{"formula": "HfO2", "sg": "Pca21", "case": "W on Hf's site, net spin 0 μB at charge +2 and 1 μB at charge +1", "xc": "DD-r2SCAN", "remark": "such values missed their lab check", "spectral width of the emission at T = 0 K (e⁻ capture, initial q = +2) [eV]": 0.52, "emission FWHM at 0 K for hole capture in charge state +1 [eV]": 0.52}
{"formula": "beta-silicon nitride", "case": "substitutional technetium on the silicon site, overall spin moment 2 μB when the defect charge is -5, 1 μB when it is -6", "xc": "HSE06", "remark": "an unsure charge correction; such values missed their lab check", "emission FWHM at 0 K for hole capture in charge state -6 [eV]": 0.53}
{"formula": "HfZrO4", "sg": "Pc", "case": "C on O's site, on the O site with 2 Hf + 2 Zr neighbours at a mean 2.19 Å, and after taking an electron on the O site with 2 Hf + 2 Zr neighbours at a mean 2.19 Å, net spin 0 μB at charge +4 and 1 μB at charge +3, in a metastable form at charge +3", "xc": "r²SCAN", "remark": "it has rearranged away from the named sites; the host also self-traps holes; such values missed their lab check", "emission FWHM at 0 K for hole capture in charge state +3 [eV]": 0.47}
{"formula": "zinc-blende SiGe", "case": "pair made of substitutional phosphorus on the silicon site and a germanium vacancy, ordered alloy, total magnetic moment 0 μB for q = -1 and 1 μB for q = -2", "xc": "DD-r2SCAN", "remark": "the same atoms are lower as another defect; such values missed their lab check", "emission FWHM at 0 K for hole capture in charge state -2 [eV]": 0.11}
{"formula": "monoclinic zirconia", "case": "substitutional technetium on the zirconium site, overall spin moment 2 μB when the defect charge is -1, 1 μB when it is -2", "xc": "r²SCAN", "remark": "the spin is unsure; the host also self-traps holes; such values missed their lab check", "emission FWHM at 0 K for hole capture in charge state -2 [eV]": 0.48}
{"formula": "wurtzite AlN", "sg": "P63mc", "case": "Co on Al's site, net spin 4 μB at charge 0 and 3 μB at charge -1", "xc": "r²SCAN", "remark": "such values missed their lab check", "spectral width of the emission at T = 0 K (e⁻ capture, initial q = 0) [eV]": 0.53, "emission FWHM at 0 K for hole capture in charge state -1 [eV]": 0.53}
{"formula": "β-silicon carbide", "case": "substitutional manganese on the silicon site, overall spin moment 2 μB when the defect charge is +1, 3 μB when it is 0", "xc": "HSE06", "remark": "such values missed their lab check", "emission FWHM at 0 K for hole capture in charge state 0 [eV]": 0.36}
{"formula": "diamond (carbon)", "case": "substitutional tungsten, total spin moment of 1 μB in the -1 charge state and 0 μB in the -2 charge state, with a metastable structure in the -1 charge state", "xc": "r²SCAN", "remark": "such values missed their lab check", "spectral width of the emission at T = 0 K (e⁻ capture, initial q = -1) [eV]": 0.26, "emission FWHM at 0 K for hole capture in charge state -2 [eV]": 0.20}
{"formula": "zircon-type hafnium silicate", "case": "substitutional iron on the hafnium site, overall spin moment 5 μB when the defect charge is -1, 4 μB when it is -2", "xc": "HISS", "remark": "such values missed their lab check", "spectral width of the emission at T = 0 K (e⁻ capture, initial q = -1) [eV]": 0.59, "emission FWHM at 0 K for hole capture in charge state -2 [eV]": 0.58}
{"formula": "silicon", "case": "pair made of substitutional nitrogen and substitutional selenium, overall spin moment 0 μB when the defect charge is +1, 1 μB when it is 0", "xc": "HISS", "remark": "depends on the cell's size; such values missed their lab check", "emission FWHM at 0 K for hole capture in charge state 0 [eV]": 0.06}
{"formula": "monoclinic gallium oxide", "case": "substitutional antimony on the gallium site, at the Ga site with 6 O neighbors (average distance 2.00 Å), spin moment 1 μB in the +1 charge state and 0 μB in the 0 charge state", "xc": "DD-r2SCAN", "remark": "one charge is never the lowest (negative U); the host also self-traps holes; such values missed their lab check", "emission FWHM at 0 K for hole capture in charge state 0 [eV]": 0.58}
{"formula": "IGZO", "sg": "P2/m", "case": "pair made of substitutional magnesium on the zinc site and the fluorine interstitial, ordered cations, spin moment of 1 μB in the 0 charge state and 0 μB in the -1 charge state", "xc": "HISS", "remark": "the same atoms are lower as another defect; such values missed their lab check", "spectral width of the emission at T = 0 K (e⁻ capture, initial q = 0) [eV]": 0.49}
{"formula": "boron nitride", "sg": "F-43m", "case": "boron-on-nitrogen antisite defect, overall spin moment 2 μB when the defect charge is 0, 1 μB when it is -1", "xc": "r²SCAN", "remark": "the spin is unsure; such values missed their lab check", "spectral width of the emission at T = 0 K (e⁻ capture, initial q = 0) [eV]": 0.72, "emission FWHM at 0 K for hole capture in charge state -1 [eV]": 0.66}
{"formula": "cubic Sc2O3", "sg": "Ia-3", "case": "vacancy of Sc, on the Sc site with 6 O neighbours at a mean 2.12 Å, net spin 1 μB at charge 0 and 0 μB at charge -1", "xc": "r²SCAN", "remark": "one charge is never the lowest (negative U); such values missed their lab check", "spectral width of the emission at T = 0 K (e⁻ capture, initial q = 0) [eV]": 0.65}
{"formula": "disilicon dinitride oxide", "sg": "Cmc21", "case": "substitutional fluorine on the oxygen site, total spin moment of 1 μB in the 0 charge state and 0 μB in the -1 charge state, with a metastable structure in the -1 charge state", "xc": "DD-r2SCAN", "remark": "one charge is never the lowest (negative U); such values missed their lab check", "spectral width of the emission at T = 0 K (e⁻ capture, initial q = 0) [eV]": 0.66, "emission FWHM at 0 K for hole capture in charge state -1 [eV]": 0.66}
{"formula": "alpha-quartz silica", "sg": "P3221", "case": "pair made of substitutional tin on the silicon site and the hydrogen interstitial, overall spin moment 0 μB when the defect charge is +1, 1 μB when it is 0", "xc": "r²SCAN", "remark": "such values missed their lab check", "emission FWHM at 0 K for hole capture in charge state 0 [eV]": 0.57}
{"formula": "gallium phosphide", "case": "substitutional tantalum on the gallium site, overall spin moment 0 μB when the defect charge is +2, 1 μB when it is +1", "xc": "r²SCAN", "remark": "such values missed their lab check", "spectral width of the emission at T = 0 K (e⁻ capture, initial q = +2) [eV]": 0.14}
{"formula": "2H-tungsten disulfide", "sg": "P63/mmc", "case": "substitutional titanium on the tungsten site, overall spin moment 0 μB when the defect charge is 0, 1 μB when it is -1", "xc": "DD-r2SCAN", "remark": "such values missed their lab check", "spectral width of the emission at T = 0 K (e⁻ capture, initial q = 0) [eV]": 0.02, "emission FWHM at 0 K for hole capture in charge state -1 [eV]": 0.02}
{"formula": "zinc telluride", "case": "substitutional scandium on the zinc site, overall spin moment 0 μB when the defect charge is +1, 1 μB when it is 0", "xc": "HSE06", "remark": "such values missed their lab check", "spectral width of the emission at T = 0 K (e⁻ capture, initial q = +1) [eV]": 0.13, "emission FWHM at 0 K for hole capture in charge state 0 [eV]": 0.13}
{"formula": "cubic yttrium oxide", "case": "yttrium vacancy, at the Y site with 6 O neighbors (average distance 2.28 Å), spin moment 2 μB in the +1 charge state and 1 μB in the 0 charge state", "xc": "HSE06", "remark": "such values missed their lab check", "spectral width of the emission at T = 0 K (e⁻ capture, initial q = +1) [eV]": 0.56}
{"formula": "gallium nitride", "case": "pair made of substitutional phosphorus on the nitrogen site and the fluorine interstitial, overall spin moment 1 μB when the defect charge is 0, 0 μB when it is -1", "xc": "DD-r2SCAN", "remark": "one charge is never the lowest (negative U); such values missed their lab check", "spectral width of the emission at T = 0 K (e⁻ capture, initial q = 0) [eV]": 0.54, "emission FWHM at 0 K for hole capture in charge state -1 [eV]": 0.37}
{"formula": "c-boron arsenide", "case": "arsenic-on-boron antisite defect, overall spin moment 1 μB when the defect charge is +1, 0 μB when it is 0", "xc": "DD-r2SCAN", "remark": "such values missed their lab check", "spectral width of the emission at T = 0 K (e⁻ capture, initial q = +1) [eV]": 0.10, "emission FWHM at 0 K for hole capture in charge state 0 [eV]": 0.10}
{"formula": "magnesium oxide", "case": "substitutional nitrogen on the oxygen site, overall spin moment 1 μB when the defect charge is +4, 0 μB when it is +3", "xc": "DD-r2SCAN", "remark": "it has rearranged away from the named sites; an unsure charge correction; such values missed their lab check", "spectral width of the emission at T = 0 K (e⁻ capture, initial q = +4) [eV]": 0.86}
{"formula": "hexagonal lanthanum oxide", "sg": "P-3m1", "case": "substitutional chromium on the lanthanum site, overall spin moment 0 μB when the defect charge is +3, 1 μB when it is +2", "xc": "r²SCAN", "remark": "such values missed their lab check", "spectral width of the emission at T = 0 K (e⁻ capture, initial q = +3) [eV]": 0.45}